Compound; Theory; Remark; Valence offset (film less substrate) [eV]; Conduction offset (film less substrate) [eV]
zinc germanium arsenide (100) (I4̄2d) deposited on beryllium telluride (100) (F4̄3m), coincidence cell 2; r2SCAN+rVV10 with HSE06 band edges; not checked against measurements; 0.13; -1.24